Calculated properties

Task: estimate the PBEsol result for CaFe2O3 in Immm, No. 71.
Answer: magnetization M 1.33 μB per atom

Q: What does HSE06 give for V2SiO5 in I41/amd (-3% uniaxial strain along [001])?
A: The magnetization M is 0.50 μB per atom.

Task: estimate the r2SCAN result for Rb2VF4 in I4/mmm, No. 139 ((001) plane strained biaxially by +0.5%).
Answer: magnetization M 0.00 μB per atom

Q: What does HSE06 give for CoPt4Ni in P4/mmm?
A: The magnetization M is 0.74 μB per atom.

Q: What does rMS-RPBEl give for PdNi2Ga in P4/mmm, No. 123?
A: The magnetization M is 0.23 μB per atom.

Q: What does PBEsol+SOC give for CaRu2S2O4 in C2, No. 5?
A: The magnetization M is 0.00 μB per atom.

Task: estimate the PBEsol result for GdSnO in C2/m, No. 12.
Answer: magnetization M 0.00 μB per atom

Q: What does r2SCAN give for Sc5Co4Ni in P4/mmm, No. 123?
A: The magnetization M is 0.12 μB per atom.

Q: What does rMS-RPBEl give for Fe2InB2 in Cmmm, No. 65 (remark: not the ground state)?
A: The magnetization M is 0.54 μB per atom.

Task: estimate the PBEsol result for corundum-type V2O3 in R-3c, No. 167 (+2.4% uniaxial deformation along [0001], cell otherwise fixed).
Answer: magnetization M 0.44 μB per atom

Task: estimate the r2SCAN+rVV10 result for FePd2Cu in P4/mmm, No. 123 (uniaxial [001] strain of -0.75%).
Answer: magnetization M 0.94 μB per atom

Q: What does LAK give for L12 Fe3Ga ((001) plane strained biaxially by -2%)?
A: The magnetization M is 2.00 μB per atom.

Q: What does LDA give for Mn3GaC in Pm-3m, No. 221?
A: The magnetization M is 1.13 μB per atom.
When it is measured, the saturation moment per atom is 0.852 μB (cubic perovskite, ferromagnetic cubic phase).

Q: What does HSE06 give for rhombohedral BiFeO3 (uniaxial [0001] strain of -0.5%)?
A: The magnetization M is 0.00 μB per atom.
In experiments on BiFeO3 (perovskite), the saturation moment per atom is 0.01 μB (in a saturating field, 5 K, weak ferromagnetism of canted antiferromagnet, epitaxial film, SQUID magnetometry).

Task: estimate the AM05 result for Pt3Ni2Au in P4/mmm, No. 123.
Answer: magnetization M 0.37 μB per atom

Task: estimate the r2SCAN+D3(BJ) result for OsNO2F6 in Cmmm, No. 65 (at p = 6 GPa).
Answer: magnetization M 0.30 μB per atom